Computed values

InGaSe2 (space group I222), +3.6% biaxial strain in the (001) plane, other dimensions held
functional: PET-OMAD-S (machine-learned potential)
strain-induced change in total energy: 14.47 meV atom⁻¹
⟨σ∥⟩ (tension positive): 2.390 GPa

rhombohedral Mg₂TiSiO₆ (space group R3, rhombohedral), biaxial ε∥ = +0.8%, (10-10) plane
functional: rigid-ion Morse (force field)
strain-induced change in total energy: 1.233 meV atom⁻¹
⟨σ∥⟩ (tension positive): 2.449 GPa

MoSSe, sheet, under an in-plane biaxial strain of +3%
functional: SCAN
strain-induced change in total energy: 25.35 meV atom⁻¹
average in-plane stress (tensile positive): 4.263 N/m

TaWMo3P5 (space group P3m1), -0.8% biaxial strain in the (10-10) plane
functional: PET-MAD-S 1.6 (machine-learned potential)
strain-induced change in total energy: 2.450 meV atom⁻¹
⟨σ∥⟩ (tension positive): -3.406 GPa

θ-Al₂O₃ (space group C2/m, monoclinic), biaxial ε∥ = +4.5%, (001) plane
functional: PET-OMat-S (machine-learned potential)
strain-induced change in total energy: 47.64 meV atom⁻¹
⟨σ∥⟩ (tension positive): 16.82 GPa

trigonal SrCd₂As₂ (space group P-3m1, trigonal), [1-100] axis strained by +3%, remaining dimensions unchanged
functional: optB88-vdW
strain-induced change in total energy: 6.675 meV atom⁻¹
applied uniaxial stress (σ > 0 for tension): 2.577 GPa

ZnSnPAs (space group Pmm2), +1% uniaxial strain along [010]
functional: DFT-r2SCAN
strain-induced change in total energy: 0.746 meV atom⁻¹
applied uniaxial stress (σ > 0 for tension): 1.071 GPa

tetragonal Ba₂TiSnO₆ (space group P4/mmm, tetragonal), biaxial ε∥ = -0.8%, (100) plane
functional: PET-OMat-S (machine-learned potential)
strain-induced change in total energy: 1.657 meV atom⁻¹
⟨σ∥⟩ (tension positive): -2.422 GPa

trigonal W₂TiReS₈ (space group P3m1, trigonal), [11-20] axis strained by +2%, remaining dimensions unchanged
functional: PBE+D3(BJ)
strain-induced change in total energy: 3.205 meV atom⁻¹
applied uniaxial stress (σ > 0 for tension): 3.307 GPa

KBa4Sb3O (space group I4/mcm), -0.75% biaxial strain in the (010) plane
functional: DFT-PBE
strain-induced change in total energy: 0.680 meV atom⁻¹
⟨σ∥⟩ (tension positive): -0.389 GPa

Hf5ZrN6 (space group C2/m), -2% biaxial strain in the (001) plane
functional: PET-OMAD-S (machine-learned potential)
strain-induced change in total energy: 12.08 meV atom⁻¹
⟨σ∥⟩ (tension positive): -8.083 GPa

rhombohedral ZnSiN₂ (space group R3m, rhombohedral), biaxial ε∥ = +1.5%, (10-10) plane
functional: DFT-PBEsol
strain-induced change in total energy: 4.677 meV atom⁻¹
⟨σ∥⟩ (tension positive): 5.104 GPa